Si(100)-(2×1), with one H on each dimer atom versus methylated amorphous SiO2 (a model of SiOCH), with 2.8 Si-CH3 and 1.4 OH per nm², initial uptake of SiH2I2 with no inhibitor, precursor supplied at 10 Pa | transition-state theory on r2SCAN+rVV10 (no better than guessing on published processes) (remark: this method missed its lab check on sticking probabilities; first steps on ideal surfaces, not a film's selectivity; one patch of a glass that a learned potential made; the limits are for a further step that takes 1 s or no time; the slab may have a lower form; this approach missed its lab check on selectivity; uptake on H-terminated Si is rough) | lower limit of log10 of the uptake rate on H-terminated Si over that on SiOCH (250 °C) -7.3 | lower limit of log10 of the uptake rate on H-terminated Si over that on SiOCH (400 °C) -5.2 | lower limit of log10 of the uptake rate on H-terminated Si over that on SiOCH (550 °C) -3.9 | upper limit of log10 of the uptake rate on H-terminated Si over that on SiOCH (250 °C) -5.4 | upper limit of log10 of the uptake rate on H-terminated Si over that on SiOCH (400 °C) -3.8 | upper limit of log10 of the uptake rate on H-terminated Si over that on SiOCH (550 °C) -2.7